ReB2-type WB₂ (space group P6₃/mmc); DFT (r2SCAN); ΔE_f -0.36 eV/atom
Al3IrO6 (space group R3); DFT (r2SCAN); ΔE_f -2.56 eV/atom
In₂La (space group Imma); DFT (r2SCAN); ΔE_f -0.67 eV/atom
WTeO₆ (space group R-3); r²SCAN+D4; ΔE_f -1.64 eV/atom